Relaxed structures from a DFT study of an ordered monolayer of the thiol C4H10S (R-SH → RS* + H*, R = butyl, H* on a surface anion) on bare MgO(100)

They can include metastable forms, forms that only their symmetry keeps from distorting, and reference structures, such as a clean host or a free molecule. Many lattices were held, and may come from another functional. Learned potentials proposed many of the starting structures, and made any amorphous part.

A slab (8 C, 20 H, 15 Mg, 15 O and 2 S atoms), relaxed in rev-vdW-DF2 with the first 10 atoms held:
60
Lattice="-5.9328 2.9664 0 -2.9664 -5.9328 0 0 0 30" pbc="T T F"
O -4.468 -4.457 1
Mg -5.951 -2.973 1.04
Mg -2.985 -2.973 1.04
O -7.435 -1.491 1
O -4.468 -1.491 1
O -1.502 -1.491 1
Mg -5.951 -0.007 1.04
Mg -2.985 -0.007 1.04
Mg -0.018 -0.007 1.04
O -4.468 1.476 1
Mg -4.465 -4.469 3.103
O -5.947 -2.982 3.146
O -2.998 -2.979 3.138
Mg -7.441 -1.486 3.146
Mg -4.476 -1.483 3.137
Mg -1.48 -1.484 3.15
O -5.949 -0.01 3.152
O -2.977 0 3.154
O -0.021 0.002 3.164
Mg -4.476 1.472 3.157
Mg -6.002 -2.904 5.226
Mg -2.933 -2.923 5.207
O -1.504 -1.472 5.239
O -4.503 -4.368 5.297
O -7.47 -1.481 5.261
O -4.468 -1.519 5.261
Mg -3.04 -0.065 5.268
O -4.421 1.465 5.287
Mg -5.949 -0.01 5.368
Mg -5.882 2.885 5.387
H -4.427 -4.726 6.286
S -1.038 0.271 7.848
H -3.198 -3.353 7.901
S -5.995 -0.331 8.063
H -4.553 1.585 8.22
H -6.973 0.594 8.261
C -3.816 -3.98 8.577
H -4.815 -3.508 8.621
H -3.747 0.072 8.726
C -4.668 0.671 8.826
H -2.604 -1.876 9.911
H -8.089 -1.391 9.906
C -3.187 -3.964 9.966
H -6.594 -3.219 10.283
C -4.969 1.02 10.278
H -5.905 1.608 10.317
H -3.748 -4.652 10.626
C -3.178 -2.557 10.57
H -4.213 -2.165 10.583
H -5.143 0.095 10.859
H -2.91 1.217 10.896
C -3.832 1.825 10.91
H -1.562 -2.9 11.997
C -2.595 -2.515 11.982
C -7.108 -3.666 12.34
H -8.01 -3.033 12.371
H -2.575 -1.487 12.381
H -3.191 -3.134 12.675
H -6.276 -3.087 12.772
H -4.322 1.396 12.993

A slab (8 C, 20 H, 15 Mg, 15 O and 2 S atoms), relaxed in rev-vdW-DF2 with the first 10 atoms held:
60
Lattice="-5.9328 2.9664 0 -2.9664 -5.9328 0 0 0 30" pbc="T T F"
O -4.468 -4.457 1
Mg -5.951 -2.973 1.04
Mg -2.985 -2.973 1.04
O -7.435 -1.491 1
O -4.468 -1.491 1
O -1.502 -1.491 1
Mg -5.951 -0.007 1.04
Mg -2.985 -0.007 1.04
Mg -0.018 -0.007 1.04
O -4.468 1.476 1
Mg -4.465 -4.469 3.103
O -5.947 -2.982 3.147
O -2.998 -2.979 3.139
Mg -7.441 -1.486 3.147
Mg -4.476 -1.483 3.138
Mg -1.48 -1.484 3.15
O -5.949 -0.01 3.152
O -2.977 0 3.155
O -0.021 0.003 3.163
Mg -4.476 1.472 3.158
Mg -6.002 -2.904 5.228
Mg -2.933 -2.923 5.209
O -1.503 -1.472 5.239
O -4.502 -4.366 5.3
O -7.471 -1.482 5.263
O -4.467 -1.518 5.262
Mg -3.039 -0.065 5.269
O -4.421 1.465 5.287
Mg -5.949 -0.01 5.369
Mg -5.881 2.883 5.391
H -4.429 -4.725 6.29
S -1.045 0.259 7.847
H -3.187 -3.372 7.932
S -6.004 -0.335 8.06
H -4.564 1.579 8.242
H -6.978 0.596 8.26
C -3.807 -4.005 8.601
H -4.802 -3.525 8.658
H -3.754 0.058 8.715
C -4.675 0.655 8.832
H -8.072 -1.446 9.91
C -3.17 -4.022 9.987
H -2.594 -1.93 9.982
H -6.59 -3.262 10.325
C -4.962 0.975 10.294
H -5.897 1.563 10.354
H -3.726 -4.726 10.633
C -3.159 -2.631 10.628
H -4.194 -2.242 10.664
H -5.132 0.039 10.857
H -2.894 1.158 10.882
C -3.816 1.765 10.929
H -1.523 -3.008 12.023
C -2.559 -2.63 12.034
C -7.068 -3.769 12.376
H -7.969 -3.137 12.441
H -2.541 -1.616 12.466
H -3.142 -3.276 12.713
H -6.229 -3.204 12.812
H -4.272 1.274 13.006

A slab (8 C, 20 H, 15 Mg, 15 O and 2 S atoms), relaxed in rev-vdW-DF2 with the first 10 atoms held:
60
Lattice="-8.8991 5.9328 0 -2.9664 -2.9664 0 0 0 30" pbc="T T F"
O -4.468 -1.491 1
O -1.502 -1.491 1
Mg -5.951 -0.007 1.04
Mg -2.985 -0.007 1.04
Mg -0.018 -0.007 1.04
O -7.435 1.476 1
O -4.468 1.476 1
Mg -8.917 2.96 1.04
Mg -5.951 2.96 1.04
O -7.435 4.442 1
Mg -4.465 -1.498 3.143
Mg -1.508 -1.48 3.138
O -2.993 -0.004 3.145
O -0.018 -0.004 3.126
Mg -7.44 1.481 3.105
Mg -7.429 4.446 3.15
O -5.966 0.001 3.157
Mg -4.465 1.466 3.161
O -8.9 2.952 3.156
O -5.947 2.951 3.177
Mg -5.888 -0.088 5.236
Mg -0.023 0.004 5.215
O -7.426 4.471 5.212
O -4.462 -1.511 5.262
O -1.506 -1.473 5.263
O -7.417 1.385 5.316
O -4.484 1.469 5.297
Mg -8.984 3.045 5.312
Mg -5.953 2.961 5.332
Mg -2.984 -0.023 5.357
H -7.452 1.798 6.308
S -7.355 2.991 7.711
H -10.408 3.895 7.724
H -3.185 -2.57 8.037
S -2.908 -0.188 8.187
H -7.014 0.648 8.318
C -2.364 -1.933 8.41
H -4.196 -0.345 8.581
C -7.249 1.573 8.882
H -8.254 1.422 9.303
H -5.22 1.909 9.553
H -10.612 2.515 9.762
C -10.857 3.594 9.822
C -6.223 1.77 9.994
H -9.917 4.107 10.095
H -5.951 -0.332 10.438
H -6.453 2.708 10.535
H -1.016 0.437 10.563
C -3.018 -2.102 10.896
H -3.188 -1.017 11.008
C -6.201 0.6 10.981
H -7.219 0.45 11.378
H -4.194 0.902 11.796
C -5.231 0.786 12.148
C -11.516 3.232 12.243
H -8.393 5.109 12.163
H -10.574 3.675 12.608
H -5.486 1.684 12.736
H -5.26 -0.08 12.829
H -3.389 -2.527 13.01

A slab (4 C, 10 H, 9 Mg, 9 O and 1 S atoms), relaxed in rev-vdW-DF2 with the first 6 atoms held:
33
Lattice="-5.9328 2.9664 0 -2.9664 -2.9664 0 0 0 30" pbc="T T F"
O -4.468 -1.491 1
O -1.502 -1.491 1
Mg -5.951 -0.007 1.04
Mg -2.985 -0.007 1.04
Mg -0.018 -0.007 1.04
O -4.468 1.476 1
Mg -1.505 -1.484 3.144
O -5.95 -0.006 3.139
O -0.017 -0.008 3.142
Mg -4.462 1.472 3.143
Mg -4.466 -1.491 3.151
O -2.985 -0.007 3.153
Mg -5.951 -0.005 5.217
Mg -0.018 -0.004 5.234
O -4.473 -1.49 5.287
Mg -2.978 -0.008 5.311
O -7.421 1.468 5.285
O -4.471 1.486 5.297
H -4.767 1.35 7.917
H -5.577 -0.228 7.964
S -3.248 -0.519 8.072
C -4.791 0.382 8.446
H -2.427 0.272 8.809
H -7.212 0.76 9.601
H -6.332 2.289 9.69
C -5.088 0.544 9.932
C -6.408 1.285 10.15
H -5.122 -0.451 10.416
H -4.263 1.097 10.42
C -6.792 1.42 11.622
H -1.834 -1.043 11.735
H -6.868 0.431 12.104
H -6.044 2.007 12.179

A slab (4 C, 10 H, 9 Mg, 9 O and 1 S atoms), relaxed in rev-vdW-DF2 with the first 6 atoms held:
33
Lattice="-5.9328 2.9664 0 -2.9664 -2.9664 0 0 0 30" pbc="T T F"
O -4.468 -1.491 1
O -1.502 -1.491 1
Mg -5.951 -0.007 1.04
Mg -2.985 -0.007 1.04
Mg -0.018 -0.007 1.04
O -4.468 1.476 1
Mg -4.472 -1.487 3.145
Mg -1.499 -1.492 3.144
O -5.951 -0.004 3.15
O -2.984 -0.009 3.144
O -0.018 -0.007 3.14
Mg -4.465 1.477 3.148
Mg -0.021 -0.002 5.226
O -4.462 -1.503 5.272
O -1.504 -1.486 5.305
Mg -5.951 -0.005 5.287
Mg -2.983 -0.008 5.253
O -4.466 1.491 5.28
S -4.807 0.163 7.887
H -7.876 -0.465 8.04
H -1.322 -1.12 8.628
C -5.102 1.719 8.793
H -5.14 -0.66 8.914
C -6.482 1.865 9.419
H -3.415 -1.92 9.565
H -4.324 1.823 9.567
H -6.677 1.003 10.081
C -0.651 0.191 10.232
H -2.826 0.327 10.185
C -2.004 0.38 10.918
H -2.817 -2.763 10.995
H -5.026 -1.613 11.432
H -2.185 -0.405 11.671

A slab (4 C, 10 H, 9 Mg, 9 O and 1 S atoms), relaxed in rev-vdW-DF2 with the first 6 atoms held:
33
Lattice="-5.9328 2.9664 0 -2.9664 -2.9664 0 0 0 30" pbc="T T F"
O -4.468 -1.491 1
O -1.502 -1.491 1
Mg -5.951 -0.007 1.04
Mg -2.985 -0.007 1.04
Mg -0.018 -0.007 1.04
O -4.468 1.476 1
Mg -4.462 -1.494 3.142
O -5.949 -0.009 3.142
O -2.987 -0.004 3.14
Mg -4.472 1.483 3.143
Mg -1.5 -1.49 3.152
O -0.018 -0.007 3.151
Mg -5.951 -0.003 5.23
Mg -2.981 -0.003 5.219
O -4.476 -1.478 5.295
O -1.501 -1.489 5.276
Mg -0.015 -0.011 5.313
O -4.458 1.469 5.3
H -3.028 -1.305 7.812
S -3.178 -2.617 8.104
H -6.702 0.212 8.08
C -7.464 0.131 8.874
H -4.495 0.936 8.858
H -5.204 -1.222 9.629
H -7.316 0.96 9.582
C -4.396 1.758 9.591
C -6.036 -1.34 10.343
H -5.236 1.656 10.302
H -2.983 -0.553 10.385
H -5.952 -0.507 11.064
C -2.903 0.299 11.08
H -1.918 0.244 11.568
H -3.673 0.166 11.857

A slab (8 C, 20 H, 21 Mg, 21 O and 2 S atoms), relaxed in rev-vdW-DF2 with the first 14 atoms held:
72
Lattice="-8.8991 2.9664 0 -2.9664 -5.9328 0 0 0 30" pbc="T T F"
O -4.468 -4.457 1
Mg -8.917 -2.973 1.04
Mg -5.951 -2.973 1.04
Mg -2.985 -2.973 1.04
O -10.401 -1.491 1
O -7.435 -1.491 1
O -4.468 -1.491 1
O -1.502 -1.491 1
Mg -8.917 -0.007 1.04
Mg -5.951 -0.007 1.04
Mg -2.985 -0.007 1.04
Mg -0.018 -0.007 1.04
O -7.435 1.476 1
O -4.468 1.476 1
Mg -4.479 -4.449 3.099
O -2.995 -2.983 3.145
Mg -10.387 -1.5 3.147
Mg -4.488 -1.499 3.144
Mg -1.493 -1.488 3.13
O -8.923 -0.001 3.137
O -5.946 -0.01 3.138
O -0.03 0.006 3.149
Mg -7.419 1.473 3.142
Mg -7.436 -4.439 3.168
O -8.919 -2.973 3.154
O -5.941 -2.987 3.171
Mg -7.438 -1.5 3.158
O -2.972 -0.001 3.153
Mg -2.926 -2.934 5.21
Mg -3.042 -0.059 5.232
Mg -5.957 0.008 5.244
Mg -8.85 2.896 5.237
O -10.425 -1.477 5.269
O -7.45 -1.455 5.268
O -4.462 -1.513 5.254
O -1.497 -1.475 5.271
Mg -8.91 -0.016 5.252
O -7.433 1.46 5.258
O -4.449 1.456 5.285
O -4.398 -4.522 5.36
Mg -8.927 -2.962 5.381
Mg -6.032 -2.885 5.419
H -4.626 -4.333 6.367
H -3.388 -2.303 7.622
H -9.877 -0.384 7.657
S -5.446 -3.578 7.926
H -1.461 -0.895 8.015
H -8.125 -0.323 8.012
S -8.942 -3.236 8.106
H -8.598 2.308 8.13
H -7.557 -3.197 8.172
H -5.129 -0.639 8.348
C -4.057 -2.511 8.478
C -9.128 -0.418 8.473
C -0.61 -0.878 8.714
C -4.502 -1.181 9.083
H -3.47 -3.083 9.218
C -9.248 -1.772 9.167
H -3.609 -0.547 9.25
H -0.78 -0.043 9.411
C -9.369 0.749 9.437
H -10.268 -1.904 9.565
H -1.388 -2.413 10.022
H -8.553 -1.844 10.02
H -6.183 -1.919 10.221
H -8.542 0.795 10.167
H -6.201 0.637 10.338
C -5.264 -1.331 10.399
C -5.609 0.018 11.031
H -4.653 -1.93 11.101
H -4.694 0.587 11.267
H -6.182 -0.105 11.964

A slab (8 C, 20 H, 21 Mg, 21 O and 2 S atoms), relaxed in rev-vdW-DF2 with the first 14 atoms held:
72
Lattice="-8.8991 2.9664 0 -2.9664 -5.9328 0 0 0 30" pbc="T T F"
O -4.468 -4.457 1
Mg -8.917 -2.973 1.04
Mg -5.951 -2.973 1.04
Mg -2.985 -2.973 1.04
O -10.401 -1.491 1
O -7.435 -1.491 1
O -4.468 -1.491 1
O -1.502 -1.491 1
Mg -8.917 -0.007 1.04
Mg -5.951 -0.007 1.04
Mg -2.985 -0.007 1.04
Mg -0.018 -0.007 1.04
O -7.435 1.476 1
O -4.468 1.476 1
Mg -4.466 -4.46 3.143
O -5.956 -2.969 3.135
O -2.981 -2.979 3.135
Mg -10.417 -1.503 3.145
Mg -7.42 -1.48 3.144
Mg -4.467 -1.491 3.14
O -2.986 -0.006 3.139
Mg -7.439 1.48 3.112
Mg -4.471 1.469 3.148
O -8.926 -2.981 3.153
Mg -1.496 -1.482 3.152
O -8.904 -0.002 3.155
O -5.961 0.005 3.168
O -0.011 -0.02 3.165
Mg -5.943 -2.981 5.24
Mg -2.987 -2.966 5.24
Mg -8.857 -2.931 5.228
Mg -8.973 -0.055 5.234
Mg -2.989 -0.008 5.244
O -7.432 -4.442 5.271
O -4.497 -4.434 5.269
O -10.399 -1.508 5.258
O -7.433 -1.484 5.287
O -4.441 -1.514 5.255
O -1.498 -1.498 5.261
Mg -3.075 -5.856 5.414
Mg -5.881 -0.075 5.366
O -7.392 1.424 5.355
H -7.578 1.699 6.351
H -8.917 0.169 7.84
H -1.451 -1.753 7.923
S -8.326 2.548 7.922
H -5.374 -2.898 8.016
S -5.581 0.106 8.024
H -6.517 1.119 8.207
C -9.338 1.071 8.338
H -7.388 -1.484 8.373
C -6.456 -1.24 8.909
H -2.316 0.671 8.943
C -5.567 -2.473 9.022
H -4.577 -2.186 9.425
H -7.227 -3.754 9.549
H -2.348 -3.317 9.664
H -9.793 -1.333 9.654
C -9.423 0.797 9.836
C -6.206 -3.541 9.914
H -6.717 -0.867 9.912
C -5.401 -4.836 9.954
C -10.252 -0.452 10.138
H -0.964 -1.288 10.334
H -8.404 0.69 10.254
H -4.386 -4.668 10.351
H -2.929 0.339 10.583
H -6.317 -3.131 10.935
C -10.42 -0.714 11.633
H -11.012 -1.624 11.816
H -2.031 -2.838 12.129
H -9.442 -0.846 12.124

A slab (8 C, 20 H, 21 Mg, 21 O and 2 S atoms), relaxed in rev-vdW-DF2 with the first 14 atoms held:
72
Lattice="-8.8991 2.9664 0 -2.9664 -5.9328 0 0 0 30" pbc="T T F"
O -4.468 -4.457 1
Mg -8.917 -2.973 1.04
Mg -5.951 -2.973 1.04
Mg -2.985 -2.973 1.04
O -10.401 -1.491 1
O -7.435 -1.491 1
O -4.468 -1.491 1
O -1.502 -1.491 1
Mg -8.917 -0.007 1.04
Mg -5.951 -0.007 1.04
Mg -2.985 -0.007 1.04
Mg -0.018 -0.007 1.04
O -7.435 1.476 1
O -4.468 1.476 1
Mg -4.473 -4.461 3.149
O -5.954 -2.968 3.143
O -2.983 -2.971 3.133
Mg -10.41 -1.5 3.141
Mg -7.433 -1.496 3.139
Mg -4.455 -1.493 3.138
O -8.901 -0.001 3.147
O -5.96 -0.001 3.148
Mg -7.436 1.487 3.103
O -8.926 -2.982 3.159
Mg -1.502 -1.48 3.157
O -2.988 -0.007 3.156
O -0.013 -0.02 3.163
Mg -4.465 1.476 3.156
Mg -2.983 -2.963 5.24
O -10.406 -1.498 5.219
Mg -8.972 -0.059 5.23
Mg -5.89 -0.068 5.222
Mg -3.06 -5.868 5.345
O -4.474 -4.425 5.259
Mg -5.947 -2.988 5.257
Mg -8.858 -2.915 5.317
O -7.416 -1.477 5.28
O -4.46 -1.505 5.285
O -1.479 -1.504 5.277
Mg -2.987 -0.011 5.348
O -7.42 1.385 5.317
O -4.502 1.482 5.274
H -7.469 1.742 6.298
S -10.62 -2.964 7.782
H -6.919 0.103 7.798
S -2.75 0.673 7.934
H -8.693 0.069 7.956
H -1.485 0.266 8.245
H -3.031 -2.241 8.445
C -7.75 0.224 8.521
H -4.725 -0.326 8.726
H -7.518 -1.847 9.064
C -7.714 1.65 9.07
C -3.706 -0.303 9.15
C -3.197 -1.718 9.405
C -7.626 -0.876 9.583
H -5.101 -2.694 9.671
H -8.592 1.836 9.711
H -6.821 1.777 9.708
H -3.244 -4.45 9.907
H -2.212 -1.666 9.905
H -9.741 -1.138 9.96
H -3.756 0.266 10.093
H -6.694 -0.718 10.156
C -4.187 -2.516 10.264
C -8.82 -0.951 10.532
C -3.628 -3.853 10.75
H -4.493 -1.904 11.133
H -8.946 -0.021 11.109
H -4.405 -4.441 11.265
H -8.701 -1.774 11.256
H -2.796 -3.704 11.457
